HSE06-D3(BJ)//r²SCAN+rVV10 with a CCSD(T) cluster correction predicts that the etch step (*Si)GeI3 + H(g) → *Si• + GeHI3(g) (H• breaking the last Ge-Si back bond, from the Ge side) on Si(111) with a full layer of H, one on each top Si atom (1.15 nm² cell) (remark: not checked against measurements) has an adsorption energy before reaction (negative if bound) of 0.02 eV and a reaction energy (from the separated reactants to the separated products) of -0.24 eV.